First-principles data

formula	case	theory	minimum Mo(molecule)–Ru(surface) distance [Å]	height of the precursor Mo atom above the topmost heavy atom of the undisturbed layer [Å]	Bader net charge of the adsorbate [e]
bare Ru(0001)	MoO2Cl2 adsorbed on a full inhibitor layer of bis(dimethylamino)dimethylsilane (bound by SiMe2(NMe2)2 → SiC6H17N2* + ½ H2; 1.9 per nm²), less one molecule per cell,, 1.57 nm² cell	r²SCAN+rVV10	2.62	-2.6	-1.18